Calculated properties

r²SCAN on r²SCAN+rVV10 geometries predicts that a free-standing α-PbO2-type (Pbcn) TiO2(110) slab with 4 cation layers (indexed on a 4.5 × 5.5 × 4.9 Å cell, with 2 HF taken up on each face per 35 Å² cell) (remark: not checked against measurements) has a surface energy per unit area (mean of both faces, relative to the crystal and free HF at 0 K) of -0.53 J m-2 and a ΔE per adsorbed HF with respect to the clean film (negative when adsorption is favored) of -1.842 eV. HISS predicts that the Ca–vacancy complex (CaGa–VGa) in GaN (net spin 2 μB at charge -2 and 1 μB at charge -3) (remark: one charge is never the lowest (negative U); the pair isn't bound at some charges; such values missed their lab check) has an emission bandwidth at 0 K for electron capture by a center of charge -2 of 0.45 eV and an emission linewidth at 0 K for hole capture by the -3 charge state of 0.43 eV. PBEsol on HSE06 geometries gives a Cr dopant on a Mg site (CrMg) in MgO (charge 0, spin 2, about D4h symmetry, nucleus: O with 5 Mg at 2.05 to 2.11 Å and 1 Cr at 2.17 Å, 2.17 Å from the atom with the most spin, mean of 4 alike) a ¹⁷O isotropic hyperfine coupling constant of -9.93 MHz, a ¹⁷O dipolar hyperfine coupling T (A∥ = a_iso + 2T) of -0.45 MHz, a nuclear quadrupole coupling constant of ¹⁷O of -0.48 MHz and a net spin within the atom's Voronoi cell of 0.066 electrons. harmonic transition-state theory on r²SCAN+rVV10//rev-vdW-DF2 predicts that HCHO(ads) → HCO(ads) + H(ads) on Mo(110) at a Cl precoverage of 8.9 nm⁻² (1.12 nm² cell) (remark: the same calculation in rev-vdW-DF2 missed its lab check on clean surfaces' barriers; the layer rearranges into a higher form than its reference, and a lower one may exist; any barrier to entering the layer is left out) has a log10(reaction probability per collision from the gas) at 300 °C, site blocking by the layer ignored of -1.1. RPBE gives one Sb adatom at the A step of Au(111), the step with a square microfacet (remark: not checked against measurements) an adsorption energy at the base of the step, with respect to an isolated atom (negative means binding) of -3.073 eV. r²SCAN predicts that NbAl3 [I4/mmm, tetragonal] (D022 structure, in hydrostatic tension) has an elastic strain energy per atom at an average linear strain of 12% of 610.4 meV/atom, an elastic strain energy per atom at an average linear strain of 14% of 783.7 meV/atom, an elastic strain energy per atom at an average linear strain of 16% of 965.6 meV/atom, an elastic strain energy per atom at an average linear strain of 18% of 1153.1 meV/atom and an elastic strain energy per atom at an average linear strain of 20% of 1343.1 meV/atom. DD-RSH-CAM gives a P dopant on a Ga site (PGa) in ordered Ga0.125Al0.875N [Cm, monoclinic] (an ordered alloy) a closest phosphorus–nitrogen distance, charge state -2 of 1.82 Å and a phosphorus displacement from the lattice site in the -2 charge state of 0.59 Å. RPBE//rev-vdW-DF2 predicts that the reaction Ir(CH2CHCHCH2)Cp(g) + 2/11 (CH3)3CNH2(g) → Ir(s) + CpH(g) + 25/22 CH2CHCHCH2(g) + 2/11 HCN(g) (remark: this method missed its lab check, putting depositions too far uphill) has a reaction energy (electronic) of 0.02 eV, a free energy of reaction, ΔGr, at 200 °C and a partial pressure of 1 bar for each gas of -1.08 eV, a free energy of reaction, ΔGr, at 300 °C and a partial pressure of 1 bar for each gas of -1.29 eV and a free energy of reaction, ΔGr, at 400 °C and a partial pressure of 1 bar for each gas of -1.50 eV. PBEsol gives the band of the O-H stretch of weakly hydrogen-bonded OH bonded to Si (one mode per cell) at the reacting site after the step O-H* + HfCl4 → O-HfCl3* + HCl on (101) surface of low cristobalite (SiO2) carrying 2.4 Me3SiO and 2.4 OH groups per nm² (1.6 nm² cell) (remark: one of several forms of this termination; the product may have lower forms) an average bond length for the stretching mode of 0.972 Å. RPBE predicts that diffusion of the pair of substitutional Zn and a vacancy on Si sites along the (211) twin boundary in C11b MoSi2 (remark: not checked against measurements; may be too low, as the bulk's cell is small) has a point-defect segregation energy from bulk MoSi2 (negative if exothermic) of -2.10 eV. DD-r²SCAN gives the Ga–vacancy complex (GaAl–VO) in sapphire (Al2O3) (net spin 1 μB at charge -1 and 0 μB at charge -2) (remark: such values missed their lab check) a lattice relaxation energy in charge state -1, starting from the relaxed structure of charge state -2 of 1.59 eV, a Huang–Rhys factor in charge state -1, starting from the geometry of charge state -2 of 45, an effective mode energy in charge state -1, one-dimensional -1/-2 configuration coordinate of 29 meV, a lattice relaxation energy in charge state -2, starting from the relaxed structure of charge state -1 of 1.59 eV, a Huang–Rhys factor in charge state -2, starting from the geometry of charge state -1 of 45 and an effective mode energy in charge state -2, one-dimensional -1/-2 configuration coordinate of 29 meV. HSE06 on r²SCAN geometries gives an O atom (bonded to 3 In and 1 Zn; 2.97 Å from the defect) at two interstitial H from a split H2 (charge 0; as one H on metal and a hydroxyl; the metals nearest to either H are Zn at 1.7 Å, In at 2.1 Å, In at 2.6 Å, In at 2.8 Å and In at 2.9 Å) in non-crystalline In-Zn oxide of metal composition In:Zn = 2:1 (remark: such values missed their lab check; a learned potential made the glass) a ¹⁷O quadrupole coupling constant (C_Q) of 3.24 MHz. r²SCAN+rVV10 gives a single Cr adatom on Rh(110) (remark: this method missed its lab check on metal adatoms; the slab's magnetism may be an artefact) a ΔE_ads from the free atom (negative = exothermic) of -3.782 eV. optB86b-vdW on r²SCAN geometries gives Ag on N's site in Ta5N6 [P63/mcm] (remark: not checked against measurements) an E_sol(Ag) vs. bulk Ag and N2 of 5.07 eV. CCSD(T)//ωB97X-D3(BJ) predicts that the gas-phase dissociation Cu(NEt2) → Cu + NEt2 (remark: not checked against measurements) has a bond dissociation energy at 0 K of 2.25 eV. HSE06 predicts that an O vacancy holding one H (charge 0; as H on metal; the missing O was bonded to 2 In and 1 Ga; nearest metals Ga at 1.9 Å, In at 2.3 Å, Zn at 2.7 Å, In at 2.7 Å and In at 3.6 Å) in amorphous InGaZnO4 (cooled at 270 K/ps) (remark: not checked against measurements; a learned potential made the glass; it may ionize in a larger cell) has an energy of charge state q minus the mean energy of states q−1 and q+1 (q is never stable when positive) of 1.03 eV.